{"formula": "clean W(110)", "case": "surface W atom (bonded to 10 W, and to Ga and C of the adsorbate; 0.1 Å above the adsorbate-free surface's top heavy atom) beside the adsorbed product of the step GaMe3 → GaMe2* + Me*, areal coverage of 0.88 per square nanometer", "xc": "r2SCAN ΔSCF on r2SCAN+rVV10 geometries", "remark": "its lab check passed, but had no case like this; the product may have lower forms", "core-level W 4f7/2 binding energy (from the Fermi level, calibrated to one measured line) [eV]": 31.33, "core-level W 4f7/2 binding-energy shift (relative to the substrate's own line) [eV]": -0.06, "initial-state part of the W 4f7/2 shift (relative to the substrate's own line) [eV]": 0.09, "final-state (screening) part of the W 4f7/2 shift (relative to the substrate's own line) [eV]": -0.15}